Calculated properties

We ran r2SCAN ΔSCF on r2SCAN+rVV10 geometries on a Ti atom (bonded to 4 N, and to 2 Ni of the surface) of intact adsorbed Ti(NMe2)4 on clean NiAl(110) (coverage 1.08 × 10¹⁴ cm⁻²) (remark: its lab check passed, but had no case like this; its calibration, in a metal, may not carry over; less sure for a transition metal in a compound) and found that its Ti 2p3/2 XPS peak position on a Fermi-referenced binding-energy scale calibrated with one measured line is 455.34 eV.